## underdense amorphous InGaZnO4 of density 5.24 g/cm³, Ga atom (neighbours O at 1.80, 1.82 and 1.84 Å; H at 1.70 Å; nearest metal Ga at 3.11 Å; 1.7 Å from the defect) at an O vacancy holding one H (charge +1; as H on metal; the missing O was bonded to 2 Ga and 2 Zn; nearest metals Ga at 1.8 Å, Ga at 1.9 Å, Zn at 2.6 Å, Zn at 3.3 Å and Zn at 3.6 Å)
LAK ΔSCF on r2SCAN geometries results
remark: not checked against measurements; a learned potential made the glass; without the cell's charged background, about 0.2 eV higher per unit of positive charge
EB(Ga 2p) − ⟨EB(Ga 2p, defect-free film)⟩: 0.30 eV